DFT results

Within r2SCAN, O-phase Ti2NbAl is found to have a spread of the SC gap Δ(k) over the FS (r2SCAN, incl. any SOC correction) of 67 %, a clean-limit λL (r2SCAN, SOC-corrected where applicable) of 85 nm, a r2SCAN superconducting coherence length in the clean limit, including any spin-orbit correction of 246 nm, a product λ⟨ω²⟩ of EPC constant and mean square phonon frequency in r2SCAN, with any SOC correction of 247 meV² and a logarithmic average phonon frequency ω_log in r2SCAN, including any spin-orbit correction of 20.1 meV.
Within r2SCAN, hexagonal SrZnOSe [P6_3mc] is found to have a formation energy from the elements of -2.0 eV/atom.
Within HSE06, cubic Cd2Sb2O7 [Fd-3m] is found to have a formation energy from the elements of -1.4 eV/atom.
La7Pd3 [P63mc] was studied in r2SCAN, where its spread of the SC gap Δ(k) over the FS (r2SCAN, incl. any SOC correction) equals 16 %, its clean-limit λL (r2SCAN, SOC-corrected where applicable) equals 143 nm, its r2SCAN superconducting coherence length in the clean limit, including any spin-orbit correction equals 51 nm, its λep⟨(ħω)²⟩ equals 52.9 meV² and its logarithmic average phonon frequency ω_log in r2SCAN, including any spin-orbit correction equals 6.9 meV.